Computed values

Sr3Al2As4 (space group No. 15); r²SCAN+rVV10; formation energy -1.17 eV per atom
orthorhombic magnesium silicon nitride; DFT (r2SCAN); formation energy -1.37 eV per atom